Q: What does HSE06 hybrid DFT give for tetragonal Co4Pt5In in P4/mmm?
A: The net magnetization is 1.02 μ_B/atom.

Task: estimate the r2SCAN+D3(BJ) result for trigonal Ga7AlSe5S3 in P3m1 (+0.75% (0001) biaxial strain).
Answer: mean atomic volume 23.6 Å³/atom

Task: estimate the PET-OMat-S+D3(BJ) (machine-learned potential) result for monoclinic C8H8Br4 in P21/c (at 1 GPa) (remark: without LO-TO splitting).
Answer: highest Γ-point phonon frequency 3062 cm-1

Q: What does HSE06 hybrid DFT give for hexagonal Zr3Ti3Sn2Pb in P-62m?
A: The mean atomic volume is 20.8 Å³/atom.